When KAg3F4 (space group Pm-3m, No. 221) is calculated with r2SCAN meta-GGA, the volume is 15.6 A^3/atom. When inverse spinel Mn2FeO4 (space group Imma) (double counting: following, kelvin: 600) is calculated with PBEsol+DMFT at 600 K, the magnetic-ion PDOS normalized to the total DOS at the poorer DMFT gap edge (0 when the gap is absent or determined by a wide band) is 28 %. We ran r2SCAN+U+rVV10 on NaVWCl6 (space group P312, No. 149) and found that its volume is 24.2 A^3/atom. When YCu2O4 (space group C2/c, No. 15) is calculated with DFT (PBE), the largest atomic magnetic moment is 0.40 μB, the μ0M is 0.00 T, the Fermi-level spin polarization magnitude is 0.0 % and the magnetic energy difference ΔE = E_other − EFM (lowest-energy other order) is -1 meV per magnetic atom. When Cs3FeBr5 (space group I4/mcm, No. 140) is calculated with DFT (PBE), the E_form is -1.39 eV per atom. We ran r2SCAN meta-GGA on Rb2Tl4O7 (space group P-31m, No. 162) and found that its ρ is 8.15 g/cc, its energy relative to competing phases is 20 meV/atom and its cohesive energy per atom is 3.24 eV per atom. We ran r2SCAN+rVV10 on MnFe3Se4 (space group I-42m, No. 121) and found that its largest atomic magnetic moment is 4.15 μB, its μ0M is 0.06 T and its magnetic energy difference ΔE = E_other − EFM (lowest-energy other order) is -264.6 meV per magnetic atom. When SiP2 (silicon diphosphide) (space group Pmc21, No. 26) is calculated with r2SCAN+rVV10, the ρ is 2.34 g/cc, the energy relative to competing phases is 27 meV/atom and the cohesive energy per atom is 4.11 eV per atom. We ran r2SCAN meta-GGA on YMgPd (space group P-62m) (no spin) and found that its volume is 21.6 A^3/atom. When Li2Fe(SO4)2 (space group P-3, No. 147) (double counting: following, kelvin: 600) is calculated with PBEsol+DMFT at 600 K, paramagnetic, the largest long-lived local moment along one axis in paramagnetic DMFT is 3.9 μB and the maximum root-mean-square z component of the instantaneous local moment in DMFT is 3.90 μB. When LaCo2 (space group P6/mmm, No. 191) is calculated with r2SCAN meta-GGA, the total magnetic moment per atom is 0.00 μ_B/atom. We ran r2SCAN+rVV10 on K3OsN3 (space group C2/c) and found that its volume is 25.0 A^3/atom. When KSiBO4 (space group R3, No. 146) is calculated with r2SCAN meta-GGA, the E_form is -2.70 eV per atom. When MnCo4Al (space group Cmmm, No. 65) (transition: Curie) is calculated with PBE linear response, Monte Carlo, the linear-response Curie temperature TC is 1176 K. We ran DFT (PBE) on Ta4RhB4 (space group C2/m, No. 12) and found that its ρ is 13.69 g/cc, its energy relative to competing phases is 36 meV/atom, its cohesive energy per atom is 7.77 eV per atom and its total density of states (TDOS) at EF is 0.42 per eV per atom. When MnBiAs2 (space group Fd-3m) is calculated with r2SCAN meta-GGA, the largest atomic magnetic moment is 4.04 μB, the μ0M is 0.53 T, the Fermi-level spin polarization magnitude is 66 % and the magnetic energy difference ΔE = E_other − EFM (lowest-energy other order) is 79 meV per magnetic atom.